First-principles data

formula, case, functional, remark, log10 of the rate constant of the reverse reaction in s⁻¹ at 250 °C
amorphous Si₃N₄ with 4.3 NH₂ and 4.3 NH per 100 Å² of surface, "reaction N-H* + Ru(EtCp)(dmpd) → N-Ru(dmpd)* + EtCpH (Ru(EtCp)(dmpd) = (2,4-dimethylpentadienyl)(ethylcyclopentadienyl)ruthenium) at a full inhibitor layer of acetic acid (bound by AcOH + NH2* → C2H3O2* + NH3; 4.3 per nm²), less one molecule per cell,, A = 1.16 nm², P = 10 Pa", transition-state theory on HSE06-D3(BJ)//r2SCAN+rVV10, not checked against measurements; a spectator ligand has slipped on or left its metal; its edge-sharing tetrahedra may be unusually reactive; one patch of a glass that a learned potential made; the slab has a lower form; with estimated vibrations, 11.0
clean (100) surface of TiN, "reaction Ru(tmm)(CO)3 → Ru(tmm)(CO)2* + CO* (Ru(tmm)(CO)3 = tricarbonyl(trimethylenemethane)ruthenium) at a full inhibitor layer of iodoethane (bound by EtI → C2H5* + I*; 1.7 per nm²), A = 1.78 nm², P = 10 Pa", transition-state theory on optB88-vdW//r2SCAN+rVV10, not checked against measurements; an unconfirmed saddle; with estimated vibrations, 0.6